Calculated properties

| Formula | Functional | Remark | Electronic reaction energy [eV] | Reaction free energy with each gas at 1 bar (200 °C) [eV] | Reaction free energy with each gas at 1 bar (300 °C) [eV] | Reaction free energy with each gas at 1 bar (400 °C) [eV] |
|---|---|---|---|---|---|---|
| WBr5(g) + 5/4 N2H4(g) → W(s) + 5/4 N2(g) + 5 HBr(g) | optB88-vdW//rev-vdW-DF2 | this method missed its lab check, putting depositions too far uphill | 0.88 | -2.32 | -2.85 | -3.38 |